Computed values

Formula; Case; Theory; Remark; Product-state energy with the free molecule plus empty glass as the zero of energy (negative = more stable) [eV]
amorphous SiBCN containing 8 atomic percent hydrogen (modeled as Si28B24N54C8H10); reaction B-N + NH3 → B-NH2 + H-N of one molecule with one B-N bond, for cleavage of one 1.51 Å bond chosen for its low final-state energy, with attack on B bound to 3 N and the leaving N bridging 1 B and 2 Si at 96° and 105° to the cleaved bond; r2SCAN+rVV10; "this method missed its lab check on reaction energies; the glass is a bond-switching model; this glass's gap and easiest reactions may be those of defects"; -2.26